a 5-atom Cu cluster on bare bixbyite In2O3(111), lowest flat-lying form by r²SCAN+rVV10 -> closest Cu···Cu contact within the cluster 2.33 angstrom, min. distance to a surface oxygen atom 1.86 angstrom, Bader charge transfer from the cluster to the support (positive when the cluster loses electrons) 0.75 e, μ_spin(cluster), Hirshfeld 0.0 μB, E_adh (vs. isolated cluster at its as-adsorbed geometry, positive if bound) 6.00 eV
6-atom Cu cluster on β-Si3N4(0001) with 6.0 Si-H and 6.0 NH per nm², most stable three-dimensional or standing geometry by r²SCAN+rVV10 -> closest Cu···Cu contact within the cluster 2.28 angstrom, min. distance to a surface hydrogen atom 1.52 angstrom, Bader charge transfer from the cluster to the support (positive when the cluster loses electrons) -0.06 e, μ_spin(cluster), Hirshfeld 0.0 μB, E_adh (vs. isolated cluster at its as-adsorbed geometry, positive if bound) 2.55 eV
Cu3 adsorbed on the fluorinated α-Al₂O₃(0001) surface with 15.3 bridging F atoms per nm², most stable three-dimensional or standing geometry by r²SCAN+rVV10 -> closest Cu···Cu contact within the cluster 2.25 angstrom, min. distance to a surface fluorine atom 2.14 angstrom, Bader charge transfer from the cluster to the support (positive when the cluster loses electrons) 0.04 e, μ_spin(cluster), Hirshfeld 0.9 μB, E_adh (vs. isolated cluster at its as-adsorbed geometry, positive if bound) 0.54 eV
5-atom Cu cluster on bare CoSi₂(111), ending in a Si-Co-Si trilayer, lowest in energy among the flat-lying isomers by r²SCAN+rVV10 -> closest Cu···Cu contact within the cluster 2.48 angstrom, min. distance to a surface silicon atom 2.34 angstrom, Bader charge transfer from the cluster to the support (positive when the cluster loses electrons) 0.05 e, μ_spin(cluster), Hirshfeld 0.0 μB, E_adh (vs. isolated cluster at its as-adsorbed geometry, positive if bound) 15.40 eV
cluster of 3 Cu atoms on the bare ZrN(100) surface, lowest in energy among the flat-lying isomers by r²SCAN+rVV10 -> closest Cu···Cu contact within the cluster 2.35 angstrom, min. distance to a surface nitrogen atom 2.01 angstrom, Bader charge transfer from the cluster to the support (positive when the cluster loses electrons) -0.82 e, μ_spin(cluster), Hirshfeld 0.0 μB, E_adh (vs. isolated cluster at its as-adsorbed geometry, positive if bound) 5.45 eV
Cu_4 adsorbed on Si₀.₅Ge₀.₅(100)-(2×1) with two H atoms per surface dimer, one at each end, most stable three-dimensional or standing geometry by r²SCAN+rVV10 (remark: an atom lies within the surface) -> closest Cu···Cu contact within the cluster 2.34 angstrom, min. distance to a surface hydrogen atom 1.68 angstrom, Bader charge transfer from the cluster to the support (positive when the cluster loses electrons) 0.10 e, μ_spin(cluster), Hirshfeld 0.0 μB, E_adh (vs. isolated cluster at its as-adsorbed geometry, positive if bound) 4.68 eV
a 6-atom Cu cluster on monolayer MoS2, lowest flat-lying form by r²SCAN+rVV10 -> closest Cu···Cu contact within the cluster 2.37 angstrom, min. distance to a surface sulfur atom 2.21 angstrom, Bader charge transfer from the cluster to the support (positive when the cluster loses electrons) 0.77 e, μ_spin(cluster), Hirshfeld 0.0 μB, E_adh (vs. isolated cluster at its as-adsorbed geometry, positive if bound) 3.67 eV
cluster of 6 Cu atoms on the bare TiN(100) surface, lowest in energy among the flat-lying isomers by r²SCAN+rVV10 (remark: the flat form isn't level) -> closest Cu···Cu contact within the cluster 2.33 angstrom, min. distance to a surface nitrogen atom 1.92 angstrom, Bader charge transfer from the cluster to the support (positive when the cluster loses electrons) -0.39 e, μ_spin(cluster), Hirshfeld 0.0 μB, E_adh (vs. isolated cluster at its as-adsorbed geometry, positive if bound) 6.92 eV
a 2-atom Cu cluster on Ta(110), lowest flat-lying form by r²SCAN+rVV10 -> closest Cu···Cu contact within the cluster 2.57 angstrom, min. distance to a surface tantalum atom 2.55 angstrom, Bader charge transfer from the cluster to the support (positive when the cluster loses electrons) -0.85 e, μ_spin(cluster), Hirshfeld 0.0 μB, E_adh (vs. isolated cluster at its as-adsorbed geometry, positive if bound) 6.45 eV
Cu_6 cluster on low-cristobalite SiO₂(101) with 4.9 single silanol groups per square nanometre, lowest in energy among the flat-lying isomers by r²SCAN+rVV10 (remark: the flat form isn't level) -> closest Cu···Cu contact within the cluster 2.29 angstrom, min. distance to a surface oxygen atom 2.03 angstrom, Bader charge transfer from the cluster to the support (positive when the cluster loses electrons) 0.12 e, μ_spin(cluster), Hirshfeld 0.0 μB, E_adh (vs. isolated cluster at its as-adsorbed geometry, positive if bound) 2.03 eV
Cu cluster with 6 atoms on Cu(111), most stable three-dimensional or standing geometry by r²SCAN+rVV10 -> closest Cu···Cu contact within the cluster 2.34 angstrom, min. distance to a surface copper atom 2.33 angstrom, Bader charge transfer from the cluster to the support (positive when the cluster loses electrons) 0.03 e, μ_spin(cluster), Hirshfeld 0.0 μB, E_adh (vs. isolated cluster at its as-adsorbed geometry, positive if bound) 9.16 eV
Cu4 cluster adsorbed on monolayer WSe₂, most stable three-dimensional or standing geometry by r²SCAN+rVV10 -> closest Cu···Cu contact within the cluster 2.24 angstrom, min. distance to a surface selenium atom 2.27 angstrom, Bader charge transfer from the cluster to the support (positive when the cluster loses electrons) 0.26 e, μ_spin(cluster), Hirshfeld 0.0 μB, E_adh (vs. isolated cluster at its as-adsorbed geometry, positive if bound) 2.29 eV
cluster of 2 Cu atoms on the bare RuO₂(110) surface, lowest in energy among the flat-lying isomers by DFT-PBEsol (remark: the slab's magnetism may be an artefact) -> closest Cu···Cu contact within the cluster 2.36 angstrom, min. distance to a surface oxygen atom 1.90 angstrom, Bader charge transfer from the cluster to the support (positive when the cluster loses electrons) 0.72 e, μ_spin(cluster), Hirshfeld 0.0 μB, E_adh (vs. isolated cluster at its as-adsorbed geometry, positive if bound) 4.07 eV
4-atom Cu cluster on the bare m-HfO₂(1̄11) surface, lowest in energy among the flat-lying isomers by r²SCAN+rVV10 -> closest Cu···Cu contact within the cluster 2.30 angstrom, min. distance to a surface oxygen atom 1.95 angstrom, Bader charge transfer from the cluster to the support (positive when the cluster loses electrons) 0.24 e, μ_spin(cluster), Hirshfeld 0.0 μB, E_adh (vs. isolated cluster at its as-adsorbed geometry, positive if bound) 4.66 eV
a 3-atom Cu cluster on bare RuAl(110), lowest heaped or upright form by DFT-PBEsol -> closest Cu···Cu contact within the cluster 2.31 angstrom, min. distance to a surface ruthenium atom 2.41 angstrom, Bader charge transfer from the cluster to the support (positive when the cluster loses electrons) -0.16 e, μ_spin(cluster), Hirshfeld 0.0 μB, E_adh (vs. isolated cluster at its as-adsorbed geometry, positive if bound) 5.73 eV
Cu5/Ag(111), lowest in energy among the flat-lying isomers by r²SCAN+rVV10 -> closest Cu···Cu contact within the cluster 2.43 angstrom, min. distance to a surface silver atom 2.52 angstrom, Bader charge transfer from the cluster to the support (positive when the cluster loses electrons) 0.16 e, μ_spin(cluster), Hirshfeld 0.0 μB, E_adh (vs. isolated cluster at its as-adsorbed geometry, positive if bound) 7.08 eV
cluster of 3 Cu atoms on the bare NiAl(110) surface, lowest in energy among the flat-lying isomers by r²SCAN+rVV10 -> closest Cu···Cu contact within the cluster 2.49 angstrom, min. distance to a surface nickel atom 2.33 angstrom, Bader charge transfer from the cluster to the support (positive when the cluster loses electrons) -0.92 e, μ_spin(cluster), Hirshfeld 0.0 μB, E_adh (vs. isolated cluster at its as-adsorbed geometry, positive if bound) 7.09 eV
a 6-atom Cu cluster on monolayer MoSe2, lowest heaped or upright form by r²SCAN+rVV10 -> closest Cu···Cu contact within the cluster 2.34 angstrom, min. distance to a surface selenium atom 2.38 angstrom, Bader charge transfer from the cluster to the support (positive when the cluster loses electrons) 0.55 e, μ_spin(cluster), Hirshfeld 0.0 μB, E_adh (vs. isolated cluster at its as-adsorbed geometry, positive if bound) 3.50 eV
a 4-atom Cu cluster on monolayer 1T-HfS2, lowest flat-lying form by r²SCAN+rVV10 (remark: the flat form isn't level) -> closest Cu···Cu contact within the cluster 2.32 angstrom, min. distance to a surface sulfur atom 2.19 angstrom, Bader charge transfer from the cluster to the support (positive when the cluster loses electrons) 1.00 e, μ_spin(cluster), Hirshfeld 0.0 μB, E_adh (vs. isolated cluster at its as-adsorbed geometry, positive if bound) 3.94 eV
3-atom Cu cluster on Si(100)-(2×1):H with one H on each dimer atom, most stable three-dimensional or standing geometry by r²SCAN+rVV10 -> closest Cu···Cu contact within the cluster 2.28 angstrom, min. distance to a surface hydrogen atom 1.62 angstrom, Bader charge transfer from the cluster to the support (positive when the cluster loses electrons) -0.04 e, μ_spin(cluster), Hirshfeld 0.3 μB, E_adh (vs. isolated cluster at its as-adsorbed geometry, positive if bound) 3.43 eV
cluster of 5 Cu atoms on the bare GaN(101̄0) surface, lowest in energy among the flat-lying isomers by r²SCAN+rVV10 -> closest Cu···Cu contact within the cluster 2.35 angstrom, min. distance to a surface nitrogen atom 1.91 angstrom, Bader charge transfer from the cluster to the support (positive when the cluster loses electrons) 0.56 e, μ_spin(cluster), Hirshfeld 0.4 μB, E_adh (vs. isolated cluster at its as-adsorbed geometry, positive if bound) 7.43 eV
Cu6/Ti(0001), lowest in energy among the flat-lying isomers by DFT-PBEsol (remark: the program warned about an electronic state; the slab's magnetism may be an artefact) -> closest Cu···Cu contact within the cluster 2.50 angstrom, min. distance to a surface titanium atom 2.40 angstrom, μ_spin(cluster), Hirshfeld 0.0 μB, E_adh (vs. isolated cluster at its as-adsorbed geometry, positive if bound) 12.80 eV
cluster of 4 Cu atoms on the bare AlN(101̄0) surface, lowest in energy among the flat-lying isomers by r²SCAN+rVV10 (remark: the flat form isn't level) -> closest Cu···Cu contact within the cluster 2.26 angstrom, min. distance to a surface nitrogen atom 1.92 angstrom, Bader charge transfer from the cluster to the support (positive when the cluster loses electrons) -0.34 e, μ_spin(cluster), Hirshfeld 0.0 μB, E_adh (vs. isolated cluster at its as-adsorbed geometry, positive if bound) 6.30 eV
cluster of 3 Cu atoms on a single layer of 1T-PtSe₂, most stable three-dimensional or standing geometry by r²SCAN+rVV10 -> closest Cu···Cu contact within the cluster 2.28 angstrom, min. distance to a surface selenium atom 2.38 angstrom, Bader charge transfer from the cluster to the support (positive when the cluster loses electrons) 0.53 e, μ_spin(cluster), Hirshfeld 0.0 μB, E_adh (vs. isolated cluster at its as-adsorbed geometry, positive if bound) 3.28 eV
Cu2 cluster adsorbed on monolayer WS₂, lowest in energy among the flat-lying isomers by r²SCAN+rVV10 -> closest Cu···Cu contact within the cluster 2.31 angstrom, min. distance to a surface sulfur atom 2.30 angstrom, Bader charge transfer from the cluster to the support (positive when the cluster loses electrons) 0.44 e, μ_spin(cluster), Hirshfeld 0.0 μB, E_adh (vs. isolated cluster at its as-adsorbed geometry, positive if bound) 1.49 eV
Cu_5 cluster on Ru(0001) with a 1/4 ML (2×2) O overlayer in hcp hollow sites, lowest in energy among the flat-lying isomers by r²SCAN+rVV10 (remark: the slab's magnetism may be an artefact) -> closest Cu···Cu contact within the cluster 2.38 angstrom, min. distance to a surface oxygen atom 2.00 angstrom, Bader charge transfer from the cluster to the support (positive when the cluster loses electrons) 0.91 e, μ_spin(cluster), Hirshfeld 0.0 μB, E_adh (vs. isolated cluster at its as-adsorbed geometry, positive if bound) 8.99 eV
supported Cu_5 cluster on bare c-TaN(100) with a distorted substrate, lowest in energy among the flat-lying isomers by DFT-PBEsol (remark: a soft, vacancy-free slab, unlike the real crystal; the flat form isn't level) -> closest Cu···Cu contact within the cluster 2.34 angstrom, min. distance to a surface nitrogen atom 1.94 angstrom, Bader charge transfer from the cluster to the support (positive when the cluster loses electrons) -0.54 e, μ_spin(cluster), Hirshfeld 0.0 μB, E_adh (vs. isolated cluster at its as-adsorbed geometry, positive if bound) 6.37 eV
Cu6/Co(0001), most stable three-dimensional or standing geometry by RPBE -> closest Cu···Cu contact within the cluster 2.42 angstrom, min. distance to a surface cobalt atom 2.40 angstrom, Bader charge transfer from the cluster to the support (positive when the cluster loses electrons) -0.13 e, μ_spin(cluster), Hirshfeld 0.4 μB, E_adh (vs. isolated cluster at its as-adsorbed geometry, positive if bound) 6.71 eV
3-atom Cu nanocluster on a bare rutile TiO₂(110) support, lowest in energy among the flat-lying isomers by r²SCAN+rVV10 (remark: depends on the slab's thickness) -> closest Cu···Cu contact within the cluster 2.29 angstrom, min. distance to a surface oxygen atom 1.91 angstrom, Bader charge transfer from the cluster to the support (positive when the cluster loses electrons) 0.87 e, μ_spin(cluster), Hirshfeld 0.0 μB, E_adh (vs. isolated cluster at its as-adsorbed geometry, positive if bound) 3.91 eV
Cu5/Rh(111), lowest in energy among the flat-lying isomers by DFT-PBEsol -> closest Cu···Cu contact within the cluster 2.48 angstrom, min. distance to a surface rhodium atom 2.47 angstrom, Bader charge transfer from the cluster to the support (positive when the cluster loses electrons) 0.49 e, μ_spin(cluster), Hirshfeld 0.0 μB, E_adh (vs. isolated cluster at its as-adsorbed geometry, positive if bound) 9.89 eV
supported Cu_3 cluster on bare β-phase Mo₂N(001), lowest in energy among the flat-lying isomers by DFT-PBEsol -> closest Cu···Cu contact within the cluster 2.47 angstrom, min. distance to a surface nitrogen atom 2.00 angstrom, Bader charge transfer from the cluster to the support (positive when the cluster loses electrons) -0.49 e, μ_spin(cluster), Hirshfeld 0.0 μB, E_adh (vs. isolated cluster at its as-adsorbed geometry, positive if bound) 7.31 eV
Cu3 cluster adsorbed on clean alpha-MoO₃(010), most stable three-dimensional or standing geometry by r²SCAN+rVV10 -> closest Cu···Cu contact within the cluster 2.28 angstrom, min. distance to a surface oxygen atom 1.93 angstrom, Bader charge transfer from the cluster to the support (positive when the cluster loses electrons) 1.20 e, μ_spin(cluster), Hirshfeld 0.0 μB, E_adh (vs. isolated cluster at its as-adsorbed geometry, positive if bound) 4.73 eV